We ran r2SCAN on a complex of Mg on the Hf site and the O vacancy in monoclinic HfO₂ (P2₁/c) (q = 0, 3-fold coordinated O site, host O–Hf bond lengths 2.04–2.14 Å) (remark: such values missed their lab check, which had only other elements; the frozen core may make Hf's shifts 10 to 20% too large) and found that its Hf 4f EB(defective) − EB(pristine) in the initial-state picture for an atom 2.8 Å from the defect centre is 0.01 eV, its Hf 4f EB(defective) − EB(pristine) in the initial-state picture for an atom 3.3 Å from the defect centre is 0.23 eV, its Hf 4f EB(defective) − EB(pristine) in the initial-state picture for an atom 3.7 Å from the defect centre is 0.03 eV, its Hf 4f EB(defective) − EB(pristine) in the initial-state picture for an atom 4.3 Å from the defect centre is -0.20 eV and its Hf 4f EB(defective) − EB(pristine) in the initial-state picture for an atom 5.3 Å from the defect centre is 0.32 eV.
We ran r2SCAN on Ag on the Hf site in monoclinic ordered Hf₀.₅Zr₀.₅O₂ (Pc) (polar o-phase, (001) planes stacked Hf/Zr/Hf/Zr, q = -3) (remark: such values missed their lab check, which had only other elements; the frozen core may make Hf's shifts 10 to 20% too large) and found that its Hf 4f EB(defective) − EB(pristine) in the initial-state picture for an atom 3.6 Å from the defect centre is -0.58 eV and its Hf 4f EB(defective) − EB(pristine) in the initial-state picture for an atom 3.7 Å from the defect centre is -0.59 eV.